1. wurtzite aluminum nitride, Ca(Al)-H(i) associate, q = 0: r²SCAN mean Bader charge on 3 Al atoms at 3.8 Å from the defect centre 2.40 e